DFT results

Crystal & Symmetry & Theory & Formation energy from the elements [eV atom⁻¹] \\
\hline
Ba2SnTe3 & P-3m1 & r2SCAN+rVV10 & -1.4 \\
VOBr & Pmmn & r2SCAN+rVV10 & -2.0 \\
Pb24O23Se & Amm2 & HSE06+D3 & -1.0 \\
TaRuB & Pmma & r2SCAN+rVV10 & -0.7 \\